Computed values

According to HSE06 hybrid DFT, BaPoO3 [#127] has a net magnetization of 0.00 Bohr magnetons per atom.

At the r2SCAN+rVV10 level, Tl4Te3 [#220] shows a net magnetization of 0.00 Bohr magnetons per atom.

At the r2SCAN meta-GGA level, LuPd2B2C [#139] shows a net magnetization of 0.00 Bohr magnetons per atom.

At the r2SCAN+rVV10 level, YAg2Hg [#59] shows a net magnetization of 0.00 Bohr magnetons per atom.